DFT results

rhombohedral V₃N₂(101̄4) surface (R3̄c, rhombohedral)
functional: r²SCAN
surface energy σ: 2.53 J/m2

L10 AgPd(100) surface
functional: r²SCAN
surface energy σ: 1.39 J/m2

rhombohedral Ga₇InAg₈O₁₆(011̄2) surface (R3̄m, rhombohedral)
functional: r²SCAN
surface energy σ: 0.78 J/m2

monoclinic Ta₂Cu₃Tl₃S₈(201̄) surface (C2, monoclinic)
functional: r²SCAN
surface energy σ: 0.15 J/m2